Calculated properties

crystal; case; method; remark; ¹⁷O C_Q [MHz]
glassy InGaZnO₄; "O atom (bonded to 2 Ga and 1 Zn; to 1 In, 2 Ga and 1 Zn without the defect; 3.83 Å from the defect) at interstitial H (charge -1; as a hydroxyl; nearest metals Ga at 2.4 Å, Ga at 2.5 Å, Zn at 2.8 Å, Ga at 2.9 Å and Ga at 3.1 Å)"; HSE06 on r2SCAN geometries; "such values missed their lab check; a learned potential made the glass; metals trap two of the electrons, and in HSE06 such forms are almost never as stable as charge +1"; 5.30